At the PET-OMat-S (machine-learned potential) level, body-centered cubic molybdenum (under uniaxial strain of -0.5% in the [110] direction) shows an energy relative to the unstrained structure of 0.345 meV atom⁻¹ and a uniaxial stress σ (positive in tension) of -1.382 GPa.
At the PBEsol+DMFT level, LiTiPdIn (F-43m, cubic) shows a largest long-lived d-shell local moment in the paramagnetic state of 0.057 μB and a maximum short-time (τ = 0) d-shell moment of 1.693 μB.
According to HSE06, SrYAl4 (F-43m, cubic) (biaxial ε_∥ = -0.5%, (110) plane) has a calculated electronic band gap of 0.0 eV.
At the PBEsol level, RbGeP (R3m, rhombohedral) shows an elastic constant C13 of 15.79 GPa, an elastic constant C33 of 75.42 GPa, an elastic constant C44 of 22.85 GPa, a polycrystalline Poisson's ratio ν (Hill average) of 0.223, a polycrystalline longitudinal sound velocity of 4.268 km s⁻¹ and a transverse acoustic velocity v_T in polycrystalline form of 2.548 km s⁻¹.
According to r2SCAN, Ir2Hg5 (C2/m) has a lowest zone-center optical phonon frequency (negative if imaginary) of 41.05 cm^-1.
At the r2SCAN level, GeSi11C2 (R3m, rhombohedral) (under uniaxial strain of -0.8% in the [0001] direction) (remark: without LO-TO splitting) shows a highest phonon wavenumber at q = 0 (without LO–TO splitting) of 747 cm^-1.
According to r2SCAN, Zn4SSe3 (P3m1, trigonal) (biaxial ε_∥ = -0.5%, (0001) plane) has a calculated electronic band gap of 2.0 eV.
At the HISS+SOC level, K2GeCl6 (I4/m, tetragonal) (applied [100]–[001] shear of +3%) shows a calculated minimum vertical band gap of 3.939 eV.
At the r2SCAN level, PbLaKSeTe2 (Cmcm, orthorhombic) (at the lattice parameters of PbLaAgSeTe2) shows a lowest zone-center optical phonon frequency (negative if imaginary) of -35.89 cm^-1, an ε_∞ (isotropic average) of 10.20 and a mean long-wavelength refractive index of 3.194.
According to WC+SOC, fluorite-type PtIn2 (+2.25% axial strain along [110] at fixed cross-section) has a DOS near E_F (about ±0.2 eV) of 0.399 states/eV per atom and an avg. Fermi velocity v_F of 10.61 10⁵ m/s.
According to HSE06, MgVO2 (C2/m, monoclinic) (under uniaxial strain of +1% in the [100] direction) has a V/N of 10 Å^3/atom.
According to HSEsol, hcp hafnium (P63/mmc, hexagonal) (remark: without LO-TO splitting) has a highest phonon wavenumber at q = 0 (without LO–TO splitting) of 96 cm^-1.
At the HSE06 level, Cs2K2Mg4SbAs3 (I4mm, tetragonal) (biaxial ε_∥ = +0.75%, (001) plane) shows a lowest zone-center optical phonon frequency (negative if imaginary) of 50.06 cm^-1.
At the HSEsol+SOC level, TiSnSe4 (C2/m, monoclinic) (biaxial ε_∥ = -1.2%, (100) plane) shows a calculated electronic band gap of 0.0 eV.
According to N12, MgRh2Si (Fm-3m, cubic) has a V/N of 13 Å^3/atom.
According to GLLB-SC, Cd2Ge2P3As (C2, monoclinic) has a hole eff. mass (directional harmonic avg.) of 0.154 m0.
According to PBEsol, Ba4P2ClBr (P2/m, monoclinic) (remark: doubtful) has a hole eff. mass (directional harmonic avg.) of 1.323 m0.
At the LDA level, NaScTe2 (P-3m1, trigonal) shows a m_e* of 0.66 m0.
According to r2SCAN, ScGaAl2N4 (Cmmm, orthorhombic) (under uniaxial strain of -1.5% in the [100] direction) has a V/N of 9 Å^3/atom.
According to LDA, InB3N3As (R3m) has a DOS near E_F (about ±0.2 eV) of 0.097 states/eV per atom.
According to PET-MAD-S 1.6 (machine-learned potential), K2SnSTe2 (P3m1, trigonal) has a V/N of 33 Å^3/atom.
At the MS-PBEl level, VPdSb (F-43m) (at 2.5 GPa) shows a V/N of 19 Å^3/atom.
According to r2SCAN+rVV10, W2MoSnC4 (P3m1) has a ΔE_f of 0.5 eV/atom.
At the r2SCAN level, lanthanum tungsten nitride (LaWN3) (P21/m, monoclinic) shows a ΔE_f of -1.2 eV/atom.